Simulation summary

low-density amorphous structure of InGaZnO4 at 5.24 grams per cubic centimetre, In atom (bonded to 5 O; to 4 O without the defect; 2.75 Å from the defect) at interstitial H (charge -1; as a hydroxyl; nearest metals Zn at 2.7 Å, In at 2.8 Å, Ga at 2.8 Å, In at 3.0 Å and Zn at 3.1 Å) / HSE06 on r²SCAN geometries (remark: such values missed their lab check, which had only other elements; a learned potential made the glass; metals trap two of the electrons, and in HSE06 such forms are almost never as stable as charge +1; includes a lasting rearrangement of the glass) / ¹¹⁵In quadrupolar coupling constant C_Q: -149 MHz
OH-terminated SiO2(101) (α-cristobalite, single silanols, 4.9 OH nm⁻²), etch step (*O)3SiCl + H2O(g) → (*O)3Si(OH) + HCl(g) (H2O replacing Cl), 1.63 nm² cell / HSE06-D3(BJ)//r²SCAN+rVV10 with a CCSD(T) cluster correction (remark: not checked against measurements) / initial-state adsorption energy E_ad (negative for binding): -0.73 eV / overall reaction energy (isolated reactants to isolated products): -0.20 eV / adsorbed product complex energy with respect to the isolated reactants: -0.56 eV / E_des of the gaseous product: 0.36 eV